Calculated properties

crystal & symmetry & case & theory & total spin-up minus spin-down population of the Ba atoms [electrons] & total spin-up minus spin-down population of the Hf atoms [electrons] & total spin-up minus spin-down population of the O atoms [electrons] & total spin-up minus spin-down population of the W atoms [electrons] \\
\hline
monoclinic HfO2 & P21/c & Ba on Hf's site next to W on Hf's site, charge -1, spin 1/2, about C1 symmetry & HSE & 0.00 & 0.03 & 0.21 & 0.77 \\